First-principles data

optB88-vdW//rev-vdW-DF2 predicts that the reaction step from WO₂Cl₂* and AlH₃* to AlH₃Cl* and WO₂Cl* on the W(110) facet (remark: this method puts whole depositions too far uphill; a pose with a barely broken bond is lower) has a Δ_rE for separately adsorbed species of -0.63 eV. DD-PBE0 gives amorphous InGaZnO₄ containing an F_i defect (fluoride site in the -1 state, F bound to 2 In (2.21, 2.32 Å), E_F at the CB edge, ref. ½F₂) (remark: a learned potential made the glass; not checked against measurements; one site in one model) an E_f (q = -1) of -3.42 eV. r2SCAN+rVV10 predicts that the reaction Hf* + 4 Cl* + CH3SH(g) → Hf vacancy + HfCl3(SCH3)(g) + HCl(g) at a top Hf atom (originally bonded to 4 O and 3 Cl) on chlorinated (1̄11) facet of m-HfO₂ carrying 9.2 Cl per square nanometre (cell area 1.31 nm²) (remark: this method missed its lab check on which materials etch; includes the strain of a crowded layer; may include a rearrangement of the surface) has an overall reaction energy per atom removed of 2.18 eV. ωB97M-V//r2SCAN+rVV10 gives adsorbed HCOOH on Si(111):H with every surface Si site bearing one H (molecular adsorbate, areal density 0.87 nm⁻²) (remark: not checked against measurements) an E_ads (negative for stable adsorption) of -0.20 eV. LAK on r2SCAN geometries predicts that an In atom (bonded to 6 O; 2.42 Å from the defect) at an O vacancy holding one H (charge -1; as H on metal; the missing O was bonded to 1 In and 2 Ga; nearest metals Zn at 1.7 Å, In at 1.8 Å, In at 2.3 Å, In at 2.4 Å and Ga at 3.5 Å) in non-crystalline In–Ga–Zn oxide with [In]:[Ga]:[Zn] = 4:1:1 (remark: such values missed their lab check, which had only other elements; a learned potential made the glass; metals trap two of the electrons, and in HSE06 such forms are almost never as stable as charge +1) has a ¹¹⁵In NMR quadrupolar coupling parameter C_Q of 120 MHz. r2SCAN+rVV10 gives the TaC/Al₀.₆₇Sc₀.₃₃N/TaC stack in short circuit ((0001)-oriented wurtzite film, Ta-terminated (111) electrodes) (monodomain layer 8 cation planes thick, lower-fraction cation ordered into zigzag chains, abrupt junctions, B1-phase TaC strained to be commensurate with the layer, plane index rising toward the interface P points to) (remark: not checked against measurements) an out-of-plane polar off-centering of cations relative to anions in cation plane 7 of 0.44 angstrom and an out-of-plane polar off-centering of cations relative to anions in cation plane 8 of 0.41 angstrom. r2SCAN+rVV10 predicts that Mo on W's site beside a vacancy of Se in free-standing monolayer 2H-WSe2 (remark: not checked against measurements) has a formation energy when neutral (from bcc Mo, bcc W and solid Se) of 2.49 eV. r2SCAN predicts that an O atom (bonded to 1 In and 3 Zn; 3.02 Å from the defect) at an O vacancy holding one H (charge -1; as H on metal; the missing O was bonded to 3 In and 1 Zn; nearest metals In at 1.7 Å, Zn at 2.0 Å, Zn at 2.2 Å, Zn at 2.7 Å and Zn at 3.0 Å) in amorphous In-Zn mixed oxide with a molar In-to-Zn ratio of 1:3 (remark: not checked against measurements; a learned potential made the glass; it may ionize in a larger cell; metals trap two of the electrons, and in HSE06 such forms are almost never as stable as charge +1; without the cell's charged background, about 0.2 eV higher per unit of positive charge; with the core hole its sign may differ) has an O 1s binding energy shift without final-state effects, relative to the O average in the defect-free film of 0.23 eV and an initial-state contribution to the O 1s binding energy shift, referenced to the same atom with no defect present of 0.20 eV. r2SCAN+rVV10//rev-vdW-DF2 gives a layer of adsorbed (CH₃)₃CN on Mo/Si-terminated tetragonal MoSi₂(110) (A = 1.61 nm²) (remark: not checked against measurements; a forced packing, past saturation) a mean formation energy per adsorbate at 3.7 per nm², referenced to CH₄(g), NH₃(g) and H₂(g) of 2.51 eV. LAK on r2SCAN geometries gives an In atom (bonded to 5 O; 3.74 Å from the defect) at an O vacancy holding two H (charge 0; as two H on metals; the missing O was bonded to 3 In; nearest metals In at 1.9 Å, In at 2.2 Å, In at 2.3 Å, Zn at 2.9 Å and Zn at 3.2 Å) in non-crystalline In–Ga–Zn oxide with [In]:[Ga]:[Zn] = 4:2:3 (remark: such values missed their lab check, which had only other elements; a learned potential made the glass) a ¹¹⁵In NMR quadrupolar coupling parameter C_Q of 323 MHz. r2SCAN+rVV10 predicts that wurtzite AlN with Zn on 4.17% of the cation sites and V on 2.08% of the cation sites (stress-free, one quasi-random Al45Zn2VN48 cell) (remark: this method missed its lab check) has an electronic dielectric constant in the basal plane of 4.45 and an ε_zz^∞ (z ∥ c) of 4.71. r2SCAN gives an In atom (with a share of the trapped electrons; neighbours O at 2.07, 2.09, 2.09 and 2.31 Å; nearest metal Ga at 2.79 Å; 1.86 Å from the defect) at an O vacancy (charge 0; the missing O was bonded to 3 In and 1 Ga; nearest metals Ga at 1.6 Å, In at 1.9 Å, In at 2.4 Å, In at 2.5 Å and In at 3.7 Å) in amorphous In-Ga mixed oxide with a molar In-to-Ga ratio of 3:1 (remark: not checked against measurements; a learned potential made the glass; with the core hole its sign may differ) an In 1s binding energy shift without final-state effects, relative to the In average in the defect-free film of 0.18 eV and an initial-state contribution to the In 1s binding energy shift, referenced to the same atom with no defect present of 0.24 eV. optB88-vdW//rev-vdW-DF2 gives the reaction AlH(N(CH3)2)* → AlH* + N(CH3)2* on Mo(110) (remark: the same calculation in rev-vdW-DF2 missed its lab check; a bond is so stretched that an adsorbate may be little more than its pieces; the barrier may be far too high, as the path may not begin at the reactant's lowest pose) an activation barrier relative to the adsorbed reactant of 0.55 eV. PBEsol predicts that V_NiV_Si in nickel monosilicide in Pnma (remark: not checked against measurements) has a complex binding energy (positive if bound) for Si vacancy and Ni vacancy of 0.31 eV. r2SCAN+rVV10 predicts that the band of the O-H stretch of weakly hydrogen-bonded OH bonded to Si (the higher in wavenumber of 2 such; one mode per cell) at the reacting site after the step Hf-O-H* + ZrCl4 → Hf-O-ZrCl3* + HCl (earlier: HfCl4 binds at O-H and loses Cl as HCl, then H2O replaces the grafted group's Cl with OH, releasing HCl (three times)) on (101)-oriented alpha-cristobalite SiO₂ with 4.9 Q3 Si-OH surface sites per nm² (simulation cell of 1.6 nm²) (remark: not checked against measurements; the product may have lower forms) has an infrared band strength per cell for out-of-plane polarisation of 160 km/mol. ωB97M-V//r2SCAN+rVV10 gives the reaction Al(OiPr)* + iPrOH(g) → Al(OiPr)2* + H* (on O) at a top Al atom (originally bonded to 3 O) on bare α-Al2O3(0001) (1.37 nm² cell) (remark: not checked against measurements) a ΔE of ligand uptake of -2.78 eV. r2SCAN+rVV10 gives ytterbium-doped tetragonal Hf₀.₅Zr₀.₅O₂ (space group P42/nmc) with Yb on 12.5% of its cation sites and compensating vacancies on 3.12% of its O sites (zero stress, one Hf₁₄Zr₁₄Yb₄O₆₂ special quasirandom structure (SQS)) a crystal volume per cation-sublattice site of 33.39 Å3. r2SCAN+rVV10 predicts that wurtzite-type AlN with zinc substituted on 8.33% and silicon on 8.33% of the cation sites ((0001)-oriented film at +1% biaxial strain, single Al₄₀Zn₄Si₄N₄₈ special quasirandom structure) has a volumetric mass density of 3.491 g cm⁻³, an effective polar phonon frequency perpendicular to the c axis of 640 1/cm and an effective polar phonon frequency (∥ c) of 596 1/cm. ωB97X-D3(BJ) predicts that gaseous GaCl2(NMe2)⁻ (doublet, anion of: dichloro(dimethylamido)gallium) has a Ga Hirshfeld charge of 0.17 e, a partial charge per Cl atom (Hirshfeld) of -0.39 e, a Hirshfeld (stockholder) charge on the dimethylamido moiety of -0.39 e, a Hirshfeld spin density on Ga of 0.66, a Hirshfeld spin density on each chlorine atom of 0.09 and a dimethylamido ligand spin population from Hirshfeld analysis of 0.15. r2SCAN+rVV10 predicts that the ligand transfer F* + Al(CH3)3 → CH3* + AlF(CH3)2, which hands CH3 to a top Al atom (originally bonded to 5 F) on amorphous AlF3 (1.39 nm² cell) (remark: one site of one small amorphous model) has a zero-point vibrational energy correction to the barrier from the adsorbed state of -0.03 eV, a zero-point energy correction to the transition-state energy, relative to the separated reactants of 0.06 eV, a zero-point energy contribution to the adsorption energy prior to reaction of 0.09 eV and a zero-point energy correction to the reaction energy, from separated reactants to separated products of 0.01 eV. B2GP-PLYP-D3(BJ)//ωB97X-D3(BJ) predicts that gaseous In(NEtMe)2 (name: bis(ethylmethylamido)indium) (remark: not checked against measurements) has an ionisation energy (vertical) of 6.94 eV, an electron affinity (vertical) of 1.40 eV, an adiabatic electron affinity EA_ad of 1.96 eV and a VDE (anion) of 2.18 eV. PBEsol predicts that the densely packed step exposing a triangular microfacet (step B) on the (111) facet of aluminum in Fm3̄m (obtained from the unreconstructed stepped (221) surface with single-layer steps and 8.2 Å terraces) has an E_step(unrelaxed) − E_step(relaxed) per step period of 27 meV, a number of extra broken bonds per step period relative to the terraces (3.41 Å cutoff) of 2, a period along the step edge of 2.84 angstrom and a height of the surface step of 2.32 angstrom. ωB97M-V/SMD//B3LYP-D4 predicts that the aqueous cleavage of the Si-N bond of Si(NH2)2(OH)-NHSiH3 (a cluster model of silicon nitride) by HF (3 further explicit waters, etchant at 1 mol/L, associative path) (remark: this method missed its lab check; probably overstates the barrier, as another protonated group would leave first; ωB97M-V's Si-N barriers are far below those from measured etch rates) has a ΔE‡_elec(gas) contribution to ΔG‡ (25 °C) of 133.6 kJ/mol, an implicit solvation contribution to the free energy barrier at 25 °C of -81.6 kJ/mol, a ZPE correction to the activation free energy at 25 °C of -5.4 kJ/mol, a thermal correction to ΔH‡ at 25 °C (ZPE not included) of -5.4 kJ/mol and an entropic barrier −TΔS‡ at 25 °C of 11.1 kJ/mol. r2SCAN+rVV10 on rev-vdW-DF2 geometries gives single Sn atom on freestanding 1H-TaS₂ monolayer with one S vacancy in the top S layer (remark: not checked against measurements; noisy, as this method makes the sheet falsely magnetic) a top-to-bottom penetration barrier (E_b) from the as-landed adsorbed state of 4.72 eV and an E_a for penetration of the sheet from below, from the landing site of 4.41 eV. rev-vdW-DF2//r2SCAN+rVV10 predicts that the reaction 1/2 Br2(g) → Br(surface) on initially bare Ru(0001), after adsorbing 5.3 Br per nm² (0.76 nm² cell) (remark: r2SCAN+rVV10 missed its lab check) has an average reaction energy from zero to this coverage of -2.52 eV and a mean reaction energy between 4.0 nm⁻² and this coverage of -2.61 eV. r2SCAN predicts that 6R-calcium digermanide in R3̄m (after r2SCAN structural relaxation) has a resistivity–mean free path product for transport along a, constant-λ approximation of 93.8 ×10⁻¹⁶ Ω m², a (ρ₀λ)_c, constant mean free path of 140 ×10⁻¹⁶ Ω m² and a resistivity-mean free path product ρλ in the constant-λ approximation (from the orientationally averaged conductivity) of 105 ×10⁻¹⁶ Ω m². harmonic transition-state theory on optB88-vdW//rev-vdW-DF2 predicts that CCHCH₂CCCH₂CH₂CO(a) → CCHCHCCCH₂CH₂CO(a) + H(a) on the Ir(211) facet (remark: the same calculation in rev-vdW-DF2 missed its lab check on barriers) has a log10(k_f/s⁻¹) at 200 °C of 5.9, a log10(k_f/s⁻¹) at 300 °C of 7.1, a log10(k_f/s⁻¹) at 400 °C of 8.0 and a base-10 logarithm of the per-site reverse rate constant in s⁻¹ at 300 °C and unit coverages of 0.3. PBE0-D3(BJ)//ωB97X-D3(BJ) predicts that the gas-phase dissociative ionization e⁻ + TiCpMe2 → TiCpMe⁺ + CH3 + 2 e⁻ (remark: not checked against measurements) has a thermochemical threshold E_th(0 K) of 8.58 eV. HSE06 gives F interstitial in amorphous In-Ga-O (In:Ga = 1:2) (fluoride site in the -1 state, F bound to 2 Ga (1.91, 2.29 Å), E_F at the CB edge, ref. ½F₂) (remark: a learned potential made the glass; not checked against measurements; one site in one model) an E_f (q = -1) of -3.26 eV. r2SCAN+rVV10//rev-vdW-DF2 gives the reaction Ni(acac)* → Ni* + acac* on Si-terminated NiSi2(111) (acac: acetylacetonate) (remark: this method puts whole depositions too far uphill) a Δ_rE for separately adsorbed species of 0.12 eV. ωB97M-V//ωB97X-D3(BJ) gives the gas-phase dissociation MoCp2F⁺ → MoCpF + Cp⁺ (remark: not checked against measurements) a reaction energy for dissociation at 0 K of 5.64 eV. PBE0-D3(BJ)/SMD//B3LYP-D4 predicts that breaking of the Si–O bond in the SiO₂ model compound Si(OH)₃-OSi(OH)₃ by HF combined with HCl under aqueous conditions (reactants plus 3 explicit H2O, preformed etchant complex conc. 1 M, associative mechanism, alt. to lowest path found) (remark: this method missed its lab check) has a Gibbs free energy barrier at 25 °C (largest rise from the reactants or any preceding minimum) of 56.2 kJ/mol.